{"formula": "Nb3Ru2Mo2", "sg": "R-3m", "xc": "PET-OMat-S (machine-learned potential)", "bulk modulus [GPa]": 219}
{"formula": "K2NbVS4", "sg": "P-6m2", "xc": "LDA", "formation energy [eV/atom]": -1.32}
{"formula": "O", "sg": "I4/mmm", "case": "at 6 GPa", "expt.": "O (solid) at ambient pressure: density 1.568 g/cm³ (0 K)", "xc": "r²SCAN+D3(BJ)", "lattice constant a [Å]": 2.293, "lattice constant c [Å]": 6.963, "density [g/cm³]": 2.902, "change in volume [%]": -11.38}
{"formula": "MoMnFeGa", "sg": "P-43m", "xc": "r²SCAN", "remark": "doubtful: a missing or small moment may come from starting with too little spin, or none", "density [g/cm³]": 9.334, "mean distance to the nearest neighbour [Å]": 2.496, "lattice constant a [Å]": 5.816, "mean distance from the Mo site to its 8 nearest neighbours [Å]": 2.519}
{"formula": "ordered Ga0.5Al1.5NP", "sg": "P3m1", "case": "under biaxial strain of +1.5% in the (11-20) plane, other dimensions fixed", "xc": "HSE12", "computed band gap [eV]": 0.21}
{"formula": "FePd3", "sg": "P4/mmm", "expt.": "FePd3 (Pm-3m): ordered moment 2.86 μB (for Fe, ordered alloy, neutron diffraction)", "xc": "LDA (VWN)", "density of states within about 0.4 eV of the Fermi level [states/eV per atom]": 1.079, "largest spin moment on one atom [μB]": 3.240}
{"formula": "TaCr8", "sg": "I4/mmm", "case": "+3.38% [100]/[001] shear strain", "xc": "r²SCAN", "density of states within about 0.2 eV of the Fermi level [states/eV per atom]": 0.558, "energy relative to the unstrained cell [meV/atom]": 3.745, "shear stress [GPa]": 2.955}
{"formula": "BaPtO3", "sg": "P6_3/mmc", "xc": "WC", "electron effective mass [m_e]": 0.90}